| Formula | System | Functional | Remark | Result |
|---|---|---|---|---|
| lattice diffusion of Co in Cu | - | rev-vdW-DF2 | the same calculation in r2SCAN missed its lab check | activation energy for migration of the Co–vacancy pair on Cu sites 0.99 eV |
| amorphous indium zinc oxide with an atomic In:Zn ratio of 5:1 | O atom (bonded to 3 In; 2.03 Å from the defect) at interstitial H (charge -1; as a hydroxyl; nearest metals In at 2.5 Å, In at 2.5 Å, In at 2.6 Å, In at 2.9 Å and In at 2.9 Å) | r²SCAN | such values missed their lab check; a learned potential made the glass; the structure isn't a minimum in HSE06; it may ionize in a larger cell; metals trap two of the electrons, and in HSE06 such forms are almost never as stable as charge +1; includes a lasting rearrangement of the glass | ¹⁷O quadrupolar coupling constant C_Q 5.26 MHz; electric field gradient asymmetry parameter 0.14 |